First-principles data

Compound, Symmetry, Method, ε′(633 nm), Imaginary part of the dielectric function at 633 nm
tetragonal ThCoSi3, I4mm, r²SCAN, 7.2, 28
orthorhombic PdPt2B, Pnma, r²SCAN, -5.5, 20
monoclinic Ba2Ga2Ge, C2/m, r²SCAN, 5.2, 15
orthorhombic YbPtZn, Pnma, r²SCAN, -6.7, 18
Cu2Ge, I4/mmm, r²SCAN, -10, 15
trigonal Sc2Pd4GaAl, P-3m1, r²SCAN, -1.5, 7.6
tetragonal La5MgCu4, P4/mmm, r²SCAN, -4.2, 16
monoclinic Ba3PdAu, C2/m, r²SCAN, 0.35, 7.8
AmN, Fm-3m, r²SCAN, 2.8, 4.0
tetragonal TaCrPt2, P4/mmm, r²SCAN, 11, 28
YPdSn, P-62m, r²SCAN, 4.1, 13
MgRhPd6, P4/mmm, r²SCAN, -14, 23
tetragonal Ti2In, I4/mmm, r²SCAN, 3.2, 21
orthorhombic ScPd3Au2, Cmmm, r²SCAN, 4.1, 20
monoclinic Sc3S4, C2/m, r²SCAN, 3.9, 0.78
trigonal InTa2S6, P-3m1, r²SCAN, 8.7, 8.7
monoclinic Pd3CuAs, P21/m, r²SCAN, -4.8, 19
tetragonal YSc2In9, P4/mmm, r²SCAN, -17, 29
In2Ta3Se6, P-6m2, r²SCAN+rVV10, 9.6, 8.7
monoclinic Ba2Pd2Al3, C2/m, r²SCAN, -3.5, 12
LaMg3Zn2, C2/m, r²SCAN, -8.4, 22
orthorhombic ZrCu2, Cmcm, r²SCAN, -0.64, 28
La8IrSe4S3, R-3m, r²SCAN+rVV10, 0.32, 4.1
Sm2Ru3Ge5, Ibam, r²SCAN, 9.7, 16